First-principles data

Crystal; Space group; System; Functional; Remark; Result
trigonal ordered ZnS0.5Se0.5; No. 156; (0001) in-plane biaxial strain of -0.8%; r²SCAN; -; "a 3.870 angstrom; length of lattice vector c 12.88 angstrom; density ρ 4.807 g/cm^3; average nearest-neighbour interatomic distance 2.366 angstrom; shortest bond length from Se to its first coordination sphere 2.410 angstrom; distance from Se to its farthest first-shell neighbor 2.454 angstrom"
orthorhombic NiFeB; No. 46; at p = 16 GPa; GGA-PBEsol; -; "a 4.108 angstrom; unit-cell edge length b 4.915 angstrom; length of lattice vector c 4.893 angstrom; density ρ 8.427 g/cm^3; average nearest-neighbour interatomic distance 2.080 angstrom; shortest bond length from B to its first coordination sphere 2.054 angstrom"
Pt6InBi; P4/mmm; -0.75% uniaxial strain along [001]; GGA-PBE; -; "a 4.116 angstrom; length of lattice vector c 8.162 angstrom; density ρ 17.95 g/cm^3; average nearest-neighbour interatomic distance 2.864 angstrom; shortest bond length from Bi to its first coordination sphere 2.910 angstrom; distance from Bi to its farthest first-shell neighbor 2.949 angstrom"
orthorhombic AgCoSi2; No. 31; -; GGA-PBE; doubtful; "a 3.193 angstrom; unit-cell edge length b 5.759 angstrom; length of lattice vector c 6.199 angstrom"